Computed values

hybrid DFT (HSE06) run on trigonal ordered In0.25Ga0.5Al0.25P (space group P3m1), neutral P-on-Al antisite (PAl), 32-atom cell, from the pure elements (remark: doubtful: it includes the strain energy of another functional's geometry) finished: formation enthalpy = 3.4 eV
MACE-MPA-0 (machine-learned potential) run on Ta3Au (space group P4/mmm), neutral Ta-on-Au antisite, 32-atom cell, Ta-rich finished: formation enthalpy = 0.0 eV
DFT (r2SCAN) run on monoclinic AsSbSe2Y4 (space group P2/m), neutral vacant Y site (VY) (next to 2 As, 1 Sb and 3 Se), 32-atom cell, from the pure elements finished: formation enthalpy = 2.3 eV
DFT (r2SCAN) run on orthorhombic CoNbRu3Ti3 (space group Amm2), neutral vacant Co site (VCo), 32-atom cell, from the pure elements finished: formation enthalpy = 1.9 eV